According to RPBE//rev-vdW-DF2, Rh(Me-amd)(CO)$_2$* → Rh(CH$_3$NC(CH$_3$)NCH$_2$)(CO)$_2$* + H* over Rh(111) at 23.5 preadsorbed B per nm² (1.57 nm² cell, Me-amd: N,N'-dimethylacetamidinate) (remark: the surface itself rearranges; an adsorbed state may be short-lived; the layer has a lower arrangement that the search missed; the search may have missed a lower arrangement of the layer) has an activation energy from the adsorbed reactant of 0.55 eV.
At the r²SCAN+rVV10//rev-vdW-DF2 level, C$_2$H$_4$* dissociation to CH$_2$CH* + H* at the (100) surface of iridium (remark: the same calculation in rev-vdW-DF2 missed its lab check) shows an activation energy from the adsorbed reactant of 0.18 eV and an E$_{TS}$ − E(gas-phase reactant) of -1.74 eV.